Calculated properties

AgBi3O4Br2 (Amm2, orthorhombic), neutral Br vacancy (20-fold site), pure-element reservoirs, 30-atom supercell
functional: MACE-MPA-0 (machine-learned potential)
formation enthalpy: 1.7 eV

calcium metavanadate (C2/m, monoclinic), S replacing O (site 1 of 3), 1 of 36 replaced
functional: DD-r²SCANH
calculated width of the largest electronic gap close to E_F: 4.325 eV
calculated highest occupied to lowest unoccupied eigenvalue gap: 4.325 eV

TeAsCl (P6_3mc, hexagonal), sheet, 3 layers thick
functional: HISS
remark: doubtful
work function φ: 8.1 eV

Fe3Co3Pt2 (Fmmm, orthorhombic)
functional: MACE-MPA-0 (machine-learned potential)
bulk elastic modulus: 194 GPa